First-principles data

At the r2SCAN level, orthorhombic Y₃RhPd₂InSn₂ (No. 38) shows a shear modulus of 41.4 GPa, a Young's modulus of 110 GPa, a Poisson ratio of 0.32, a density of 8.04 g/cm³, a hydrostatic bulk modulus of 104 GPa and a universal anisotropy index of 0.91. According to r2SCAN+rVV10, rhombohedral Ba₃AgNbS₆ (No. 167) has a shear modulus of 20.5 GPa, a Young's modulus of 54.5 GPa, a Poisson ratio of 0.33, a density of 4.75 g/cm³, a hydrostatic bulk modulus of 53.7 GPa and a universal anisotropy index of 1.3. At the r2SCAN level, monoclinic Eu₂Pd₂In (No. 15) shows a shear modulus of 23.2 GPa, a Young's modulus of 61.9 GPa, a Poisson ratio of 0.34, a density of 8.69 g/cm³, a hydrostatic bulk modulus of 62.2 GPa and a universal anisotropy index of 0.14. At the r2SCAN level, trigonal PdPtAg (No. 156) shows a shear modulus of 55.6 GPa, a Young's modulus of 151 GPa, a Poisson ratio of 0.36, a density of 14.5 g/cm³, a hydrostatic bulk modulus of 181 GPa and a universal anisotropy index of 1.4.